{"formula": "Pb2TeS", "sg": "R-3m", "xc": "PBEsol", "lattice constant a [Å]": 4.363, "lattice constant c [Å]": 21.34, "density [g/cm³]": 8.129, "mean distance to the nearest neighbour [Å]": 3.033, "shortest distance between two atoms [Å]": 2.979}